First-principles data

CoZnTe2 (P-4m2) by PBEsol → E_f -0.04 eV/atom